DFT results

[r2SCAN+rVV10] pristine TiN(100), surface Ti atom (bonded to 5 N, and to O of the adsorbate; 0.1 Å below the adsorbate-free surface's top heavy atom) beside intact adsorbed SiMe3(OEt), adsorbate coverage of 0.86 per nm²: shortest bond length Ti-N = 2.06 Å, longest bond length Ti-N = 2.13 Å, bond length Ti-O (to the adsorbate) = 2.40 Å
[r2SCAN+rVV10] TiO₂(001) (anatase, hydroxylated, terminal OH at 4.7 nm⁻²), Ti atom (in C4H13N2OTi; bonded to 2 N and O, and to 2 O of the surface) of the adsorbed product of the step O-Ti(NMe2)3* + H2O → O-Ti(NMe2)2(OH)* + HNMe2 (earlier: Ti(NMe2)4 binds at O-H and loses NMe2 as HNMe2), adsorbate coverage of 0.78 per nm² (remark: the real surface's full reconstruction is left out; the product may have lower forms): shortest bond length Ti-N = 1.88 Å, longest bond length Ti-N = 1.90 Å, bond length Ti-O = 1.92 Å, shortest bond length Ti-O (to the surface) = 1.89 Å, longest bond length Ti-O (to the surface) = 2.26 Å, height above the adsorbate-free surface's top heavy atom = 1.5 Å